First-principles data

Q: What does DFT-r2SCAN give for (001) cleavage through a layer of substitutional Ir on Mo sites in tetragonal molybdenum silicide (MoSi₂) (I4/mmm, No. 139) (C11b structure, 2.44 Ir per nm² or 1 per 4 primitive cells of the plane, neutral cell, cut between atomic planes 1.33 Å apart, with Si outermost on both sides) (remark: not checked against measurements)?
A: The change in relaxed ideal work of fracture per Ir atom (energy at the new surface minus that in the bulk, negative if embrittling) is -1.50 eV, the relative shift of the relaxed separation work from the pure-crystal value is -11.9 % and the ideal work of separation to form two relaxed surfaces is 4.34 J/m².